Simulation summary

Compound; System; Method; Remark; Quadrupole coupling C_Q of ¹⁷O [MHz]
InGaZnO4 (amorphous); "O atom (bonded to 2 In and 1 Ga; 3.40 Å from the defect) at an O vacancy holding one H (charge +1; as H on metal; the missing O was bonded to 3 In and 1 Zn; nearest metals Zn at 1.8 Å, In at 2.1 Å, In at 2.4 Å, In at 2.5 Å and Ga at 3.6 Å)"; HSE06 on r2SCAN geometries; "such values missed their lab check; a learned potential made the glass"; 5.38